Calculated properties

gas-phase DEA reaction TiH3Cl + e⁻ → TiH3⁻ + Cl by CCSD(T)//ωB97X-D3(BJ) (remark: not checked against measurements) → thermodynamic threshold energy at 0 K 3.45 eV
gaseous Rh(allyl)3, name: tris(allyl)rhodium by ωB97X-D3(BJ) → min. Rh-C distance (centre to ligand) 2.128 Å, longest Rh–C distance from the central atom to a ligand 2.208 Å, smallest allyl-Rh-allyl angle 117 degrees, largest allyl-Rh-allyl angle 122 degrees
zinc- and titanium-codoped wurtzite AlN, with 4.17% and 4.17% of cation sites occupied, respectively, zero external stress, random alloy modelled by one Al44Zn2Ti2N48 SQS by DFT (PBEsol) → ε⊥^S (static, E ⊥ c) 8.75, c-axis static dielectric constant, strain-clamped 10.63
silanol-terminated SiO2(101) in the α-cristobalite structure, αOH = 4.9 OH/nm² (single silanols only), reaction O-H* + NiCp2 → O-Ni(C5H5)* + CpH (first ligand exchange), lateral cell area of 1.63 nm² by HSE06-D3(BJ)//r2SCAN+rVV10 (remark: r2SCAN+rVV10 missed its lab check on barriers) → activation barrier relative to the adsorbed state 1.00 eV, TS energy vs. separated reactants 0.29 eV, reverse barrier from the adsorbed products 0.54 eV, energetic span δE, max(Ej − Ei) with state j after state i, desorption included 1.13 eV
3C-silicon carbide in F-43m, #216, Mo dopant on a C site, charge state +2, Mo relaxed off-center by DFT (PBEsol) (remark: from a small supercell, whose images affect the defect strongly) → length of each of the 3 shortest Mo–Si contacts, counting neighbors of Mo and of its unrelaxed position 2.26 Å, k_stretch(Mo–Si) for the 3 nearest Si neighbouring Mo or its starting site 16.9 eV/Å², length of each of the 3 shortest Mo–C contacts, counting neighbors of Mo and of its unrelaxed position 2.32 Å, k_stretch(Mo–C) for the 3 nearest C neighbouring Mo or its starting site 5.5 eV/Å², d(Mo–Si) for the 4th closest Si atom among the neighbours of Mo and of its initial site 2.72 Å, Mo–Si stretching force constant for the 4th nearest Si among the neighbors of Mo and of its initial site 3.4 eV/Å²
amorphous SiCN:H with a hydrogen content of 39 at.% (simulation cell Si36N22C28H54), reaction Si-C + H2 → Si-H + H-C of one molecule with one Si-C bond, attack on Si bonded to 2 N and 2 C, cleaving one 1.92 Å bond to C that carries 1 H and 3 Si, at 93°, 102° and 146° to that bond, site chosen for low TS energy by PBE0-D3(BJ) on r2SCAN+rVV10 geometries (remark: the same calculation in r2SCAN+rVV10 missed its lab check on reaction energies; the glass is a bond-switching model) → overall reaction energy from the free gas molecule and guest-free glass to the product (negative if downhill) -0.46 eV
pristine ruthenium (0001) substrate, adsorbed product of the step SiH2* → SiH* + H* (earlier: SiH4 dissociates at its bond to H, then the fragment gives H to the face), coverage = 0.99/nm2 by r2SCAN on r2SCAN+rVV10 geometries (remark: one H had left the Si atom beforehand, which the equation doesn't show; the product may have lower forms) → work function after adsorption 4.96 eV
AlMe2Cl adsorbed on Mo(110), with half a layer of O in threefold hollows (2×1), coverage 0.89 per nm², reacted: split into AlCH3Cl (on Mo and O) and CH3 (on Mo), 1 Al-C bond opened by r2SCAN+rVV10 (remark: not checked against measurements; counts from the monomer, though the vapour can be largely dimers; other products may be lower) → reactive adsorption energy from the gas (negative if exothermic) -2.75 eV